Simulation summary

Within r2SCAN meta-GGA, TeSe (P4/nmm, no. 129) (wavelength: 633, thickness: 10) is found to have a contrast of the reflectance between polarisations at 633 nm of 33 points.
MoKO$_{3}$ (Pm$\bar{3}$m, no. 221) was studied in r2SCAN meta-GGA, where its contrast of the reflectance between polarisations at 633 nm equals 0 points, its mean ε2 of the transitions between bands from 800 to 2500 nm equals 0.5, its mean absorption of a small sphere in water from 700 to 1350 nm equals 41.7 μm² per μm³ and its mean absorption of a small sphere in water from 400 to 700 nm equals 12.3 μm² per μm³.